a tetragonal CoSn$_2$ (101) contact on rhombohedral LaAlO$_3$ (11$\bar{2}$0), fit 3 was studied in r²SCAN+rVV10 with HSE06 band edges (remark: this method failed a lab check: a barrier's change between two metals on one substrate), where its Schottky barrier height for electrons equals 1.72 eV and its Schottky barrier height for holes equals 3.52 eV.
Within r2SCAN, the (103) surface of tetragonal AuNpN (P4/nmm) is found to have a work function Φ of 3.93 eV.
Within r²SCAN+rVV10 with HSE06 band edges, orthorhombic MoO$_3$ (100) on a tetragonal Cu$_2$WS$_4$ (001) substrate is found to have a valence band lineup (film measured from the substrate) of -2.14 eV and a conduction band lineup (film measured from the substrate) of -1.23 eV.
a film of MnTi on amorphous Al$_2$O$_3$ was studied in r2SCAN (remark: a learned potential made the glass; this method failed a lab check: effective work function on HfO₂), where its effective workfunction Φ$_{eff}$ equals 3.62 eV.
Within r²SCAN+rVV10 with HSE06 band edges, rhombohedral KTbS$_2$ (10$\bar{1}$4) on a cubic Ge (110) substrate (remark: 4f levels left out) is found to have a valence band lineup (film measured from the substrate) of -2.10 eV and a conduction band lineup (film measured from the substrate) of 0.366 eV.
Fm-3m Ag(110) on P-3m1 Ag2BaS2(10-11), fit 3 was studied in r²SCAN+rVV10 (remark: this method failed a lab check: work of separation), where its separation work equals 1.10 J/m².
hexagonal Zr (0001)/hexagonal MoS$_2$ (0001), fit 2 was studied in r²SCAN+rVV10 (remark: this method failed a lab check: work of separation), where its separation work equals 1.81 J/m².
Within r²SCAN+rVV10, cubic TiN (100)/chalcopyrite AgInTe$_2$ (110), fit 3 (remark: this method failed a lab check: work of separation) is found to have a separation work of 0.711 J/m².
Within r²SCAN+rVV10, La3MgBi5 (P63/mcm) is found to have a density of 9.06 g/cm3, an E$_{hull}$ (compound itself excluded from the hull) of 46 meV/atom, a crystal binding energy relative to isolated atoms of 3.92 eV/atom and a density of states at the Fermi level of 0.57 per eV per atom.
Within HSE06 + spin-orbit coupling, the InAlP (In fraction 0.5)/InGaP (In fraction 0.5) interface, (001) orientation, at the in-plane lattice constant of AlAs is found to have a conduction band lineup (second layer measured from the first layer) of 0.00890 eV, a valence band lineup (first layer measured from the second layer) of -0.277 eV, a calculated band gap E$_g$ of the first layer of 2.19 eV and a calculated band gap E$_g$ of the second layer of 1.93 eV.
Sc2CoCuSn2 (P3m1) was studied in r2SCAN, where its bulk modulus B equals 88 GPa.
Within r²SCAN with HSE06 band edges, TiAl in contact with Si (110) (remark: this method failed a lab check: a barrier's change between two nitrides or other such compounds on Si or Ge) is found to have a Schottky barrier height for electrons of 0.283 eV and a Schottky barrier height for holes of 0.836 eV.
Within r²SCAN+rVV10 with HSE06 band edges, orthorhombic CaB$_2$O$_4$ (001) on a tetragonal AlInAs$_2$ (100) [zincblende (110)] substrate is found to have a valence band lineup (film measured from the substrate) of -3.07 eV and a conduction band lineup (film measured from the substrate) of 2.76 eV.
P-421c Pd4Se(100) on Pmc21 InGaN2(100) [wurtzite (11-20)] was studied in r²SCAN+rVV10 with HSE06 band edges (remark: this method failed a lab check: a barrier's change between two metals on one substrate), where its Schottky barrier height for electrons equals 0.739 eV and its Schottky barrier height for holes equals 0.855 eV.
Within r²SCAN+rVV10, R-3m CuRhO2(01-12) on F-43m AlAs(110) is found to have a separation work of 2.33 J/m², a minimum atom–atom distance between film and substrate of 1.82 Å and an interface dipole potential of -0.219 eV.
fluorite-type NiSi$_2$ (111)/cubic Sc$_2$O$_3$ (110) was studied in r²SCAN+rVV10, where its minimum atom–atom distance between film and substrate equals 1.70 Å and its interface dipole potential equals 2.22 eV.
Within r²SCAN+rVV10, Fm-3m TiN(100) on Fm-3m ZrN(100), fit 2 is found to have a separation work of 1.24 J/m², a minimum atom–atom distance between film and substrate of 2.44 Å and a contact potential across the interface of 0.723 eV.
body-centered tetragonal In (101)/fcc Co (111) was studied in r²SCAN+rVV10, where its separation work equals 2.50 J/m², its minimum atom–atom distance between film and substrate equals 2.56 Å and its contact potential across the interface equals -1.17 eV.
Within r²SCAN+rVV10, rock-salt LaBi (100)/hexagonal Ru (0001) is found to have a separation work of 2.39 J/m², a minimum atom–atom distance between film and substrate of 2.78 Å and a contact potential across the interface of -1.39 eV.
Within r²SCAN+rVV10 with HSE06 band edges, Fm-3m CaF2(111) on Pmn21 Cu2HgSiSe4(010) is found to have a valence band lineup (film measured from the substrate) of -4.55 eV and a conduction band lineup (film measured from the substrate) of 3.91 eV.
an orthorhombic Ag$_3$Sn (001) contact on monoclinic Bi$_2$O$_3$ (010) was studied in r²SCAN+rVV10 with HSE06 band edges (remark: this method failed a lab check: a barrier's change between two metals on one substrate), where its Schottky barrier height for electrons equals 0.898 eV and its Schottky barrier height for holes equals 2.16 eV.
Within r2SCAN, Pd on amorphous Al2O3 (remark: a learned potential made the glass) is found to have a vacuum work function of the separated metal slab of 4.96 eV and a work of adhesion W$_{ad}$ for rigid separation of 1.02 J/m².
the AlAsSb (Sb fraction 0.5)/AlAsSb (Sb fraction 0.5625) interface, (001) orientation, at the in-plane lattice constant of AlAs$_{0.5}$Sb$_{0.5}$ was studied in HSE06 + spin-orbit coupling, where its conduction band lineup (second layer measured from the first layer) equals 0.0365 eV, its valence band lineup (first layer measured from the second layer) equals -0.0858 eV, its calculated band gap E$_g$ of the first layer equals 1.57 eV and its calculated band gap E$_g$ of the second layer equals 1.52 eV.
Within HSE06 with r²SCAN's spin-orbit shift, Bi$_2$Te$_2$Se/WSe$_2$ bilayer is found to have a calculated band gap E$_g$ of the bottom layer of 1.72 eV.